First-principles data

Within HISS, substitutional F at the O site in low-density amorphous InGaZnO₄ (ρ = 5.53 g/cm³) (at an O site originally bonded to Ga at 1.90 Å, In at 2.25 Å, In at 2.25 Å, In at 2.32 Å) (remark: a learned potential made the glass; not checked against measurements; one site in one model; includes a lasting rearrangement of the glass; a lower form of another sort isn't counted) is found to have a (1+/1-) level's depth below the conduction band minimum of -0.64 eV.